amorphous Si₃N₄, surface groups: 4.3 NH₂/nm² + 4.3 NH/nm², MoO2Cl2 adsorbed on a full inhibitor layer of 2,2,6,6-tetramethyl-3,5-heptanedione (enol) (bound by Hthd + NH2* → C11H19O2* + NH3; 1.7 per nm²), less one molecule per cell,, in-plane cell area 1.16 nm² by optB88-vdW//r2SCAN+rVV10 (remark: not checked against measurements; one patch of a glass that a learned potential made; the reference layer relaxed to a lower form; the slab has a lower form) => energy of molecular adsorption, with negative values meaning bound -1.19 eV
amorphous SiO₂ film surface with an areal OH density of 4.1/nm², 1-hexyne adsorbed, in-plane cell area 1.45 nm² by ωB97M-V//r2SCAN+rVV10 (remark: not checked against measurements; one patch of a glass that a learned potential made; the slab has a lower form) => energy of molecular adsorption, with negative values meaning bound -0.97 eV
amorphous HfO2 with 6.7 OH per nm², tetrakis(dimethylamido)hafnium adsorbed on a full inhibitor layer of aniline (bound by aniline + OH* → C6H6N* + H2O; 4.2 per nm²), 1.19 nm² cell by ωB97M-V//r2SCAN+rVV10 (remark: not checked against measurements; one patch of a glass that a learned potential made) => energy of molecular adsorption, with negative values meaning bound -0.82 eV
TiN(111), with a full layer of O in the places of the next N, and H on one O in three, TiCl4 adsorbed, 0.93 nm² cell by rev-vdW-DF2//r2SCAN+rVV10 (remark: not checked against measurements) => energy of molecular adsorption, with negative values meaning bound -0.73 eV